When Ni2MnGe (space group No. 123) is calculated with r2SCAN, the magnetization M is 0.00 μB/atom. We ran r2SCAN on CaMn2As2 (space group No. 164) and found that its magnetization M is 0.00 μB/atom.